CdZn2In2O6 [R3m] (-1.6% biaxial strain parallel to (11-20)) was studied in PBE, where its reciprocal of the direction-averaged inverse hole effective mass equals 1.153 m₀.
NaScTe2 [I4/mcm] was studied in PBE, where its reciprocal of the direction-averaged inverse hole effective mass equals 0.533 m₀.
CaHfS3 [P3m1] was studied in PBEsol, where its reciprocal of the direction-averaged inverse hole effective mass equals 0.566 m₀, its polycrystalline shear modulus in the Voigt-Reuss-Hill approximation equals 23.34 GPa, its Young's modulus E in the Hill approximation equals 63.19 GPa, its elastic stiffness c11 equals 116.8 GPa and its elastic stiffness c12 equals 77.22 GPa.
HfGe2SiO8 [P3] was studied in PBE (remark: doubtful), where its reciprocal of the direction-averaged inverse hole effective mass equals 2.788 m₀.
Within PBE, ZrGeSi4N8 [Pm] (-3.6% biaxial strain parallel to (001)) (remark: doubtful) is found to have a reciprocal of the direction-averaged inverse hole effective mass of 1.296 m₀.
YSc2AlN4 [Cm] (-1.5% biaxial strain parallel to (100)) was studied in r²SCAN+rVV10, where its reciprocal of the direction-averaged inverse hole effective mass equals 0.554 m₀.
ilmenite-type CdTiO3 was studied in LAK (remark: doubtful), where its reciprocal of the direction-averaged inverse hole effective mass equals 1.453 m₀.
Within PBEsol, Bi4PO4I [C2/m] ((001) plane strained biaxially by +1.5%, remaining dimensions unchanged) (remark: doubtful: the gap is so narrow that the bands may be inverted) is found to have a reciprocal of the direction-averaged inverse hole effective mass of 0.696 m₀.
Within PBEsol, alpha-quartz SiO2 [P3221] (-0.5% biaxial strain in the (0001) plane) (remark: doubtful) is found to have a reciprocal of the direction-averaged inverse hole effective mass of 3.276 m₀.
ordered Ge0.125Si0.875 [R3m] was studied in PBE, where its reciprocal of the direction-averaged inverse hole effective mass equals 0.200 m₀.
Within PBEsol, Ba3HfSn2O9 [P4/mmm] is found to have a reciprocal of the direction-averaged inverse hole effective mass of 1.269 m₀.
Within PBEsol, SrAl2TiO6 [R32] is found to have a reciprocal of the direction-averaged inverse hole effective mass of 1.349 m₀.
Within SCAN, Ca2TiSnO6 [P4/mmm] (remark: doubtful) is found to have a reciprocal of the direction-averaged inverse hole effective mass of 1.138 m₀.
Within LDA, PbHg4S5 [Imm2] (-1% biaxial strain parallel to (100)) is found to have a reciprocal of the direction-averaged inverse hole effective mass of 2.749 m₀.
Within revPBE, ordered Sn0.5Si0.5O2 [P21/c] (+2.4% biaxial strain parallel to (001)) is found to have a reciprocal of the direction-averaged inverse hole effective mass of 1.544 m₀.
Within LDA, beta-Cu2HgI4 [I-42m] (uniaxial strain ε = -1.2% along [110]) (remark: doubtful: the gap is so narrow that the bands may be inverted) is found to have a reciprocal of the direction-averaged inverse hole effective mass of 0.292 m₀.
PbLaScO4 [I4mm] (uniaxial strain ε = +1.5% along [001]) was studied in PBEsol, where its reciprocal of the direction-averaged inverse hole effective mass equals 0.811 m₀, its energy difference ΔE with respect to the unstrained lattice equals 0.423 meV per atom and its uniaxial stress (tension positive) equals 0.662 GPa.
Within r2SCAN, Pb2ZrSnO6 [Pmm2] (remark: doubtful) is found to have a reciprocal of the direction-averaged inverse hole effective mass of 1.039 m₀.
ordered Mg0.4Cd0.2Zn0.4O [R3m] was studied in PBEsol, where its reciprocal of the direction-averaged inverse hole effective mass equals 0.692 m₀.
Pb2CdCl6 [P3m1] was studied in rev-vdW-DF2 (remark: doubtful), where its reciprocal of the direction-averaged inverse hole effective mass equals 1.451 m₀.
ordered ZnTe0.75S0.25 [P-43m] (-2.4% biaxial strain parallel to (001)) was studied in PBE+D3(BJ), where its reciprocal of the direction-averaged inverse hole effective mass equals 0.209 m₀, its energy difference ΔE with respect to the unstrained lattice equals 6.183 meV per atom and its average in-plane stress (σ_xx + σ_yy)/2 (tensile > 0) equals -1.827 GPa.
ordered W0.5Mo0.5Te2 [Pmmn] (uniaxial strain ε = -0.75% along [001]) was studied in PBE (remark: doubtful), where its reciprocal of the direction-averaged inverse hole effective mass equals 0.642 m₀.
Within PBEsol, YGa2AlN4 [Pm] is found to have a reciprocal of the direction-averaged inverse hole effective mass of 1.736 m₀.
Within PBE+D3, 4H-SiC (+1.5% biaxial strain parallel to (0001)) is found to have a reciprocal of the direction-averaged inverse hole effective mass of 0.532 m₀. Experimentally, unstrained SiC (4H, P63mc) has a hole mass of 1 m_e (300 K).